Within PBEsol, GaAl2BAs4 in R3m is found to have a bulk modulus B_0 of 79 GPa. the Ti-Cu compound Ti3Cu in Pm-3n was studied in LDA, where its bulk modulus B_0 equals 144 GPa. the Co-Pd-Ni compound CoPd3Ni4 in P4/mmm was studied in MACE-MPA-0 (machine-learned potential), where its bulk modulus B_0 equals 183 GPa. Ba2Ga in I4/mmm was studied in PET-MAD-S 1.6 (machine-learned potential), where its bulk modulus B_0 equals 12 GPa. Within BLYP, the Zr-Rh-Bi compound ZrRhBi in F-43m is found to have a bulk modulus B_0 of 110 GPa. Hf4InC2Se in P-6m2 was studied in PBEsol, where its bulk modulus B_0 equals 153 GPa. Ni3CuAl2 in P3m1 was studied in EAM (force field) (remark: doubtful: it relaxed to a cell whose proportions differ from the given one's by over 8%), where its bulk modulus B_0 equals 85 GPa. Within rVV10, Zr4S2TeSe5 in P1 (remark: doubtful: it relaxed to a cell whose proportions differ from the given one's by over 8%) is found to have a bulk modulus B_0 of 33 GPa. Within MACE-MPA-0 (machine-learned potential), Pd3PtNi4Ge2Si2 in I4mm is found to have a bulk modulus B_0 of 162 GPa. Within LDA, BaMg3O4 (barium magnesium oxide) in Pm-3m is found to have a bulk modulus B_0 of 120 GPa. Zn5S2SeTe2 in I-4m2 was studied in PBEsol, where its bulk modulus B_0 equals 63 GPa. Within PBEsol, CsKLi2S2 (cesium potassium lithium sulfide) in P4mm is found to have a bulk modulus B_0 of 21 GPa.